Q: What does OFR2 give for cubic BaFeO3 in Pm-3m (at 1.5 GPa)?
A: The density of electronic states g(E) within roughly 0.2 eV on either side of the Fermi level is 0.228 states/eV per atom, the spin polarisation of the electronic states near the Fermi level is -22.04 % and the maximum local spin moment is 2.853 μB.

Q: What does r²SCAN+SOC give for YFrTe2 in P63/mmc?
A: The directionally averaged hole effective mass (harmonic mean) is 0.415 m0.

Q: What does DSH give for SnAgCsCl6 in P312?
A: The computed bandgap energy is 6.02 eV.

Task: estimate the HSE12 result for CdPb3SSe3 in Imm2 (-1% biaxial strain parallel to (001)).
Answer: computed bandgap energy 1.45 eV

Q: What does HSE06 give for Cu4NiIr in P4/mmm?
A: The lowest optical phonon frequency at Γ (imaginary shown as negative) is 73.15 cm⁻¹.

Q: What does HSE06 give for Cs3RbMg4Bi4 in I4mm?
A: The average volume per atom is 38.3 Å³ per atom.

Task: estimate the HISS result for NaLi2Zr3Rh3Sn3 in Imm2 (at 12 GPa).
Answer: average volume per atom 15.6 Å³ per atom

Task: estimate the HSE06 result for NiNb5 in P4/mmm.
Answer: bulk modulus B 187 GPa

Q: What does PBEsol give for GeSi5C2 in Pmm2?
A: The E_f is 0.22 eV atom⁻¹.

Task: estimate the WC result for AlYO3 in P3m1 (-1% biaxial strain parallel to (0001)).
Answer: computed bandgap energy 2.82 eV

Task: estimate the PBE0 result for alpha-cristobalite GeO2 in P41212 (+2% biaxial strain parallel to (110)).
Answer: computed bandgap energy 6.20 eV
Experimentally, unstrained GeO2 (rutile, P42/mnm) has an optical gap of 5.35 eV (direct-allowed transition).

Task: estimate the GW (G0W0 from PBEsol) result for cubic FeVSb (+1.5% uniaxial deformation along [001]).
Answer: computed bandgap energy 0.41 eV

Task: estimate the r²SCAN+D3(BJ) result for Bi4S3 in R-3m (remark: without LO-TO splitting).
Answer: maximum zone-center phonon frequency (no LO-TO splitting) 249 cm⁻¹

Q: What does r2SCAN give for WPbCaO6 in P312?
A: The E_f is -2.08 eV atom⁻¹.

Task: estimate the CHGNet 0.3.0 (machine-learned potential) result for Au2S in Pn-3m (uniaxial strain ∥ [111]: +1.6%, transverse dimensions constant).
Answer: ΔE vs. the undeformed cell 1.461 meV per atom and uniaxial stress σ (positive in tension) 1.133 GPa

Q: What does r2SCAN give for AlHf2 in P-62m (remark: without LO-TO splitting)?
A: The maximum zone-center phonon frequency (no LO-TO splitting) is 331 cm⁻¹.

Q: What does PBEsol give for VNi2Si2 in I4/mmm?
A: The net spin moment is 0.19 μB per atom.

Task: estimate the PET-OMat-S (machine-learned potential) result for NiCoZrSi2 in I-4m2 (-1% uniaxial deformation along [001]).
Answer: lowest optical phonon frequency at Γ (imaginary shown as negative) 138.0 cm⁻¹

Task: estimate the r²SCAN+rVV10 result for Sr2ScSbO6 in I4/m (+1.6% biaxial strain in the (110) plane).
Answer: computed bandgap energy 4.33 eV

Task: estimate the OFR2 result for Ag2AuNi in R3m (remark: doubtful).
Answer: net spin moment 0.09 μB per atom

Q: What does HSE06 give for Ba4SbICl4 in Cm (remark: doubtful)?
A: The directionally averaged hole effective mass (harmonic mean) is 1.629 m0.

Task: estimate the PBEsol result for SnZn2 in Fm-3m.
Answer: lowest optical phonon frequency at Γ (imaginary shown as negative) 110.5 cm⁻¹

Q: What does r²SCAN+D3(BJ)-ATM give for La2SrS2H4 in I4/mmm (in the unit cell of SrAc2S2H4)?
A: The computed direct band gap is 2.088 eV.

Task: estimate the PBEsol result for Al5GaPAs5 in P3m1.
Answer: single-crystal elastic constant C13 36.29 GPa, single-crystal elastic constant C33 153.0 GPa, single-crystal elastic constant C44 32.31 GPa, ν_VRH 0.272, calculated Vickers hardness (empirical relation) 6.024 GPa and polycrystalline longitudinal sound velocity 5.809 km/s